{"formula": "trigonal In2AlPAs2", "sg": "P-3m1", "case": "(10-10) surface plane, thickness t = 13.4 Å", "xc": "r2SCAN+SOC", "density of states within about 0.2 eV of the Fermi energy [states/eV per atom]": 0.228}
{"formula": "MnPt3Cu", "sg": "Cmcm", "case": "(001) surface, 3.9 Å film", "xc": "DFT (PBEsol)", "remark": "not the ground state", "density of states within about 0.2 eV of the Fermi energy [states/eV per atom]": 1.055, "spin polarisation in the vicinity of the Fermi level [%]": 21.64, "largest local magnetic moment (spin contribution) [μB]": 3.919}
{"formula": "Sr3YZn4", "sg": "P4/mmm", "xc": "HSE06 hybrid DFT", "density of states within about 0.2 eV of the Fermi energy [states/eV per atom]": 0.607}
{"formula": "Sc3Ru2IrAl3", "sg": "P-62m", "xc": "r2SCAN+SOC", "density of states within about 0.2 eV of the Fermi energy [states/eV per atom]": 0.645}
{"formula": "cubic CaZn", "sg": "Pm-3m", "case": "(101) surface plane, thickness t = 10.2 Å", "xc": "OFR2", "density of states within about 0.2 eV of the Fermi energy [states/eV per atom]": 0.810}
{"formula": "monoclinic WMo3ReS10", "sg": "Cm", "case": "two-dimensional (2D) nanosheet, 1 monolayer", "xc": "rev-vdW-DF2", "density of states within about 0.2 eV of the Fermi energy [states/eV per atom]": 0.330}
{"formula": "hexagonal Mg2Ni3As", "sg": "P63/mmc", "case": "(10-10) surface plane, thickness t = 8.6 Å", "xc": "HSE06 hybrid DFT", "density of states within about 0.2 eV of the Fermi energy [states/eV per atom]": 0.307}
{"formula": "monoclinic Ag5Cu", "sg": "Cm", "xc": "r2SCAN meta-GGA", "density of states within about 0.2 eV of the Fermi energy [states/eV per atom]": 0.260}